Simulation summary

Compound & Symmetry & Theory & Remark & Formation enthalpy [eV per atom] & experimental value \\
\hline
ZrCl4 & P2/c & MACE-MPA-0 (machine-learned potential) & doubtful: it includes the strain energy of another functional's geometry & -1.91 & formation enthalpy -234.17 kcal/mol (298 K, chlorination calorimetry) \\